Calculated properties

RhFeSrGe2 (I-4m2, tetragonal); DFT (r2SCAN); states at the Fermi level per eV per atom of its element (Sr 4d) 0.20; states at the Fermi level per eV per atom of its element (Fe 3d) 0.78; states at the Fermi level per eV per atom of its element (Rh 4d) 0.40; states at the Fermi level per eV per atom of its element (Ge 4s) 0.024; states at the Fermi level per eV per atom of its element (Ge 4p) 0.21
La6Ge2BiSe3 (C2/m, monoclinic); r2SCAN+rVV10; states at the Fermi level per eV per atom of its element (La 5d) 0.34; states at the Fermi level per eV per atom of its element (La 4f) 0.045; states at the Fermi level per eV per atom of its element (Ge 4s) 0.001; states at the Fermi level per eV per atom of its element (Ge 4p) 0.10; states at the Fermi level per eV per atom of its element (Bi 6s) 0.001; states at the Fermi level per eV per atom of its element (Bi 6p) 0.075
Ga2Pt2ScY (P-3m1, trigonal); DFT (r2SCAN); states at the Fermi level 0.45 per eV per atom
Sn3GaRh (C2/m, monoclinic), 119Sn nuclear gamma resonance (NGR) spectrum; DFT (r2SCAN); mean isomer shift against CaSnO3 or SnO2 2.32 mm/s
PdNiLa4 (P4/mcc, tetragonal); DFT (r2SCAN); nearest neighbours (La–Ni) 3.03 Å; nearest neighbours (La–Pd) 3.15 Å
CrMo6V2 (P-3m1, trigonal); DFT (r2SCAN); interband ε2 (0.5 eV) 62; interband ε2 (0.75 eV) 43; interband ε2 (1 eV) 51; interband ε2 (1.25 eV) 46; interband ε2 (1.5 eV) 37; interband ε2 (2 eV) 30
tetragonal VEuO4 (I41/amd, tetragonal); DFT (r2SCAN); elastic constant (C11) 225 GPa; elastic constant (C12) 37.7 GPa; elastic constant (C13) 78.3 GPa; elastic constant (C33) 305 GPa; elastic constant (C44) 43.1 GPa; elastic constant (C66) 13.1 GPa
Al4Ti8C3O (P-3m1, trigonal); DFT (r2SCAN); mean Bader charge (Ti) 1.37 e; mean Bader charge (Al) -0.82 e; mean Bader charge (C) -2.05 e; mean Bader charge (O) -1.51 e
PuTl4S4 (C2/m, monoclinic); r2SCAN+rVV10; mean electron effective mass 6.30 electron masses
CuPd4Sr2As3 (P-4m2, tetragonal); DFT (r2SCAN) (remark: metallic, and in good metals electrons carry most of the heat); bulk over shear modulus 3.33; longitudinal sound speed 4.23 km/s; transverse sound speed 1.96 km/s; mean sound speed 2.21 km/s; Debye temperature 245 K; minimum lattice thermal conductivity 0.63 W/(m K)
RuGaSr4O8 (Cmmm, orthorhombic); r2SCAN shifted to the HSE06 gap; refractive index at 589 nm (along a) 2.28; refractive index at 589 nm (along b) 2.18; refractive index at 589 nm (along c) 2.27
CuSmSi (P63/mmc, hexagonal); DFT (r2SCAN); mean Bader charge (Sm) 1.59 e; mean Bader charge (Cu) -0.57 e; mean Bader charge (Si) -1.03 e
CaAg2AlS4 (I-42m); DFT (r2SCAN); width of hyperbolic range 0.00 eV; mean interband ε2 from 800 to 2500 nm 3.5
BiGa3Au4Sr2 (P-4m2, tetragonal); DFT (r2SCAN); volume 23.1 Å³ per atom
Ir3NiSc2Si4 (P-4m2, tetragonal); DFT (r2SCAN); volume 15.3 Å³ per atom
Ba3Al2Sb4 (Pnma); r2SCAN+rVV10; elastic constant (C44) 16.0 GPa; elastic constant (C55) 26.4 GPa; elastic constant (C66) 19.0 GPa
Ga8Ge (Fmmm, orthorhombic); DFT (r2SCAN); electrons per atom (filled shells, Ga 4s) 1.2; band centre from the Fermi level (filled shells, Ga 4s) -5.49 eV; electrons per atom (filled shells, Ga 4p) 1.8; band centre from the Fermi level (filled shells, Ga 4p) -4.19 eV; electrons per atom (filled shells, Ge 4s) 1.5; band centre from the Fermi level (filled shells, Ge 4s) -7.78 eV
C17H14ClFN2O (P-1, triclinic); r2SCAN+rVV10; electrons per atom (filled shells, C 2p) 2.8; band centre from the valence band top (filled shells, C 2p) -5.15 eV; electrons per atom (filled shells, H 1s) 0.7; band centre from the valence band top (filled shells, H 1s) -5.78 eV; electrons per atom (filled shells, O 2p) 4.7; band centre from the valence band top (filled shells, O 2p) -3.10 eV
InPd2BaSi (P4/nmm, tetragonal); DFT (r2SCAN); absorption of a small sphere in water (400 to 700 nm) 31 μm²/μm³; absorption of a small sphere in water (700 to 1350 nm) 5.4 μm²/μm³
Nb2TiC2 (C2/c, monoclinic); DFT (r2SCAN); interband ε2 (3 eV) 13; interband ε2 (5 eV) 10
Hf4CN3 (R-3m); DFT (r2SCAN); states at the Fermi level 0.26 per eV per atom
CaCoZn2Ga (P4/mmm); DFT (r2SCAN); field gradient Vzz (Ga) -17.2 ×10²¹ V/m²; field gradient's asymmetry (Ga) 0.00; quadrupole coupling size (Ga) 71.3 MHz; highest NQR line (Ga) 35.7 MHz
C2H4N8O2Rb2 (P21/c, monoclinic); r2SCAN+rVV10; formation energy -0.47 eV per atom
Cm3P2S (Immm, orthorhombic); DFT (r2SCAN); mean Bader charge (Cm) 1.60 e; mean Bader charge (P) -1.70 e; mean Bader charge (S) -1.40 e
CdBiSe2Br (Pnma, orthorhombic); r2SCAN+rVV10; elastic constant (C44) 25.3 GPa; elastic constant (C55) 17.5 GPa; elastic constant (C66) 15.2 GPa
BiFe6Sc12 (Im-3, cubic); DFT (r2SCAN); magnetisation 0.22 T; spin polarisation at Fermi level -26 %
SrBa3O4 (Pm-3m, cubic); DFT (r2SCAN); electron density of states mass 1.2 m_e; effective density of conduction states at 300 K 3.3e+19 per cm³; distance to the next conduction band 0.00 eV; hole mass 1.0 m_e; hole density of states mass 4.0 m_e; effective density of valence states at 300 K 2e+20 per cm³
PtK4As2 (R-3m, rhombohedral); hybrid DFT (HSE06); calculated least direct gap 0.95 eV
Au2Pd6Sc (P42/mnm, tetragonal); DFT (r2SCAN); absorption of a small sphere in water (400 to 700 nm) 15 μm²/μm³; absorption of a small sphere in water (700 to 1350 nm) 5.6 μm²/μm³
RhCr2B2 (Immm, orthorhombic); DFT (r2SCAN); elastic constant (C44) 29.7 GPa; elastic constant (C55) 163 GPa; elastic constant (C66) 192 GPa
VNp3Na4S8 (R-3m, rhombohedral); DFT (r2SCAN); net magnetic moment 0.50 μB per atom
Sn3Cu8Ca (P3m1, trigonal); DFT (r2SCAN); mean Bader charge (Ca) 1.31 e; mean Bader charge (Cu) -0.20 e; mean Bader charge (Sn) 0.09 e